crystal; system; method; remark; deformation energy of the surface [eV]; deformation energy of the adsorbate [eV]; interaction energy of the deformed adsorbate and surface [eV]; nonlocal dispersion term of the adsorption energy [eV]
Ru(EtCp)2 adsorbed on bare Mo(110); coverage 0.89 per nm², intact; r2SCAN+rVV10; partly dissociated, with a bond stretched by over 18%; 0.34; 7.25; -10.62; -1.48